Computed values

## W in Pm-3n, Cl migration by the interstitial mechanism, at the highest saddle for diffusion in three dimensions, Cl next to 5 W
r2SCAN results
vibrational energy ħω of Cl in the fixed host (lower of two modes across the path): 50 meV
vibrational energy ħω of Cl in the fixed host (higher of two modes across the path): 72 meV